Calculated properties

Crystal	System	Theory	Remark	Isotropic ¹⁴N hfcc [MHz]	¹⁴N anisotropic hyperfine constant b (A∥ = a + 2b) [MHz]	Quadrupolar coupling constant CQ for nitrogen-14 [MHz]	Local spin population from Voronoi analysis [electrons]
aluminum nitride	W on the Al site (W_{Al}), charge -1, spin 2, about Cs symmetry, nucleus: N with 3 Al at 1.85 to 1.87 Å and 1 W at 2.09 Å, 2.09 Å from the atom with the most spin	PBEsol on HSE06 geometries	sensitive to the k-mesh	-0.27	-0.76	0.73	0.166
hexagonal boron nitride	complex formed by Mg on the B site and a N-site vacancy (Mg_{B}–V_{N}), at the measured lattice, charge +1, spin 1/2, about Cs symmetry, nucleus: N with 2 B at 1.42 Å and 1 Mg at 1.98 Å, with the most spin, mean of 2 alike	DD-PBE0 on HSE06 geometries	-	45.0	21.3	2.17	0.408